DFT results

[MACE-MPA-0 (machine-learned potential)] In3SrBa2Ge3H3 (R3, rhombohedral): elastic constant C44 = 30.06 GPa, Poisson's ratio (Voigt–Reuss–Hill average) = 0.234, longitudinal acoustic velocity (polycrystalline average) = 3.519 km/s, transverse acoustic velocity vT in polycrystalline form = 2.072 km/s, θD from elastic constants = 239.9 K
[SevenNet-0 (machine-learned potential)] Pt4ScSr3 (P4/mmm, tetragonal): elastic constant C44 = 13.23 GPa, Poisson's ratio (Voigt–Reuss–Hill average) = 0.374, longitudinal acoustic velocity (polycrystalline average) = 2.868 km/s, transverse acoustic velocity vT in polycrystalline form = 1.288 km/s, θD from elastic constants = 151.1 K